Calculated properties

formula  symmetry  theory  result
C13H12Cl3N3Zn  No. 2  HSE06  calculated bandgap energy 2.46 eV
CsI4K2Rb  No. 10  r²SCAN+rVV10 shifted to the HSE06 gap  long-wavelength refractive index 1.71; optical permittivity ε_opt 2.94; 589 nm refractive index 1.75; double refraction at long wavelengths 0.003; double refraction for 589 nm light 0.004; Abbe's number 27
Cs2Ge2O7Zr  No. 15  r²SCAN+SOC  spin-orbit-induced spin splitting in the valence band 0.00 meV; valence-band spin-splitting strength αv 0.00 eV Å; spin-splitting energy ΔE (CB) 0.00 meV; conduction band spin splitting parameter αc 0.00 eV Å
AuCaSb  No. 186  r2SCAN  Au 5d PDOS per atom integrated over occupied states 9.8; centroid of the occupied Au 5d PDOS (EF = 0) -5.56 eV; Sb 5s PDOS per atom integrated over occupied states 1.7; centroid of the occupied Sb 5s PDOS (EF = 0) -10.39 eV; Sb 5p PDOS per atom integrated over occupied states 4.4; centroid of the occupied Sb 5p PDOS (EF = 0) -3.54 eV
CeB4O6(OH)2Cl  Cc  r²SCAN+U  C11 210 GPa; C12 40.5 GPa; C13 34.6 GPa; C22 211 GPa; C23 38.4 GPa; C33 120 GPa
C9H6FeO8  No. 2  r²SCAN+rVV10  C45 1.7 GPa; C46 2.3 GPa; C56 -1.0 GPa
Ru3Si5Y2  No. 128  r2SCAN  Y 4d contribution to N(EF) in states per eV per Y atom 0.28; Ru 4d contribution to N(EF) in states per eV per Ru atom 0.33; Si 3p contribution to N(EF) in states per eV per Si atom 0.13
UPd2Sn  Pnma  r2SCAN  maximum local spin magnetic moment μ_spin within a sphere 2.31 μ_B; energy of the most stable non-altermagnetic spin configuration with respect to the most stable altermagnetic one -4.5 meV per magnetic atom
AgAuCs4F  No. 11  r2SCAN  (ρλ)_max (worst transport axis) 66.6 ×10⁻¹⁶ Ω m²
AgCl5V  No. 15  r²SCAN+U+rVV10  hole effective mass at 2° from the c axis 0.72 m₀; effective hole mass along a direction tilted 2° from the normal to the b–c plane 9.1 m₀; hole effective mass along b 38 m₀
Ag3Al6Ga  No. 164  r2SCAN  average volume per atom 16.5 Å3/atom
Cm2Ti2O5S2  No. 139  r2SCAN  E(VB) − E(VB−1) in the spin channel of the valence-band maximum 0.00 eV
NiIr2Zn3  Cmmm  r2SCAN  modulus of elasticity in shear 85.0 GPa; Young's modulus E 224 GPa; Poisson's coefficient ν 0.32; D_calc 13.6 g/cm³; hydrostatic bulk modulus 207 GPa; universal anisotropy index A^U 1.3
Br6KRuTl  No. 163  r²SCAN+rVV10  mean Bader charge on potassium atoms 0.85 e; mean Bader charge on thallium atoms 0.97 e; mean Bader charge on ruthenium atoms 0.86 e; mean Bader charge on bromine atoms -0.45 e
GeS (germanium monosulfide)  No. 63  r²SCAN+rVV10  mean atoms-in-molecules (AIM) basin volume for Ge 17.1 Å³; mean atoms-in-molecules (AIM) basin volume for S 23.0 Å³
AgAuS2Te2  No. 13  r²SCAN+rVV10  volume-specific absorption cross-section σ_abs/V of a small sphere in H₂O (400–700 nm) 15 μm²/μm³; volume-specific absorption cross-section σ_abs/V of a small sphere in H₂O (700–1350 nm) 4.3 μm²/μm³
Al2CaO6Si  No. 1  r2SCAN  average electron effective mass 0.46 m₀
BiBr4La3O4  No. 25  r²SCAN+rVV10  closest Bi–O contact distance 2.26 Å; closest La–O contact distance 2.38 Å; closest La–Br contact distance 3.22 Å
Li3NiCoMnO6  C2  r²SCAN+U  average spin moment ms per Ni site including the moments it induces 2 μ_B; average spin moment ms per Mn site including the moments it induces 3 μ_B
GaLa2Pd2  No. 127  r2SCAN  unscreened free-electron (Drude) plasma energy 3.59 eV; smallest eigenvalue of the unscreened plasma frequency tensor 3.45 eV; lowest plasmon energy ħω_pl 11.25 eV; Q_LSP (−ε′/ε″) at 633 nm 0.21; percentage of solar radiation absorbed by an opaque slab 42 %; T_vis of a 10 nm film 33 %
Au3Ba2InSn4  No. 115  r2SCAN  electric field gradient (EFG) Vzz at barium nuclei 4.49 ×10²¹ V/m²; ηQ(Ba) 0.62; magnitude of the Ba quadrupole coupling constant 25.6 MHz; highest-frequency Ba NQR line 13.6 MHz; electric field gradient (EFG) Vzz at indium nuclei -10.2 ×10²¹ V/m²; ηQ(In) 0.00
C12H8CuMo3N4O11  No. 2  HSE06  largest unsigned sphere-projected magnetic moment among copper sites 0.75 μ_B
KO12Pu3Rb4  No. 229  r2SCAN  n-type DOS effective mass 1.3 m₀; effective density of states at the conduction band edge at room temperature 3.6e+19 per cm³; energy difference from the first conduction band to the next with the same spin 0.42 eV; absolute energy difference between the majority- and minority-spin conduction band edges 0.47 eV; hole effective mass mh* 4.8 m₀; hole DOS mass mdh 3.9 m₀
Cs4Re6Se13  No. 15  r²SCAN+rVV10  average volume per atom 27.8 Å3/atom